Computed values

brownmillerite C2A / HSE06 / calculated Eg^dir 5.30 eV
Y3Pd2 in P4/mbm / r²SCAN / cell volume per atom 24.1 Å^3/atom
Na₂LiBiO₄ in P2/c, #13 / r2SCAN+rVV10 / shear modulus μ 48 GPa / Young's modulus E 118 GPa
MgMnO₃ in C2/m, #12, (60-1) surface plane / r²SCAN (remark: may be polar) / surface formation energy 1.19 J m-2
Ti₆IrPt₆Ge₂As₅ in P1, #1 / r²SCAN / net spin moment 0.00 Bohr magnetons per atom
Hf₂TiO₆ in P-1, #2 / r²SCAN / shear modulus μ 52 GPa / Young's modulus E 142 GPa
ScGaSiO₅ in Pnma, #62 / r²SCAN / density 3.77 g/cc / E_compound − E_competing phases 48 meV/atom / atomisation energy per atom 6.19 eV per atom
Bi₄As₂S₃ in P-3m1, #164 / r2SCAN+rVV10 / formation energy per atom -0.21 eV per atom